First-principles data

HF* + * → F* + H* on Si-terminated Mo₅Si₃(110), with * a surface site by r2SCAN+rVV10//rev-vdW-DF2 (remark: not checked against measurements) -> reaction energy with each species adsorbed separately -1.64 eV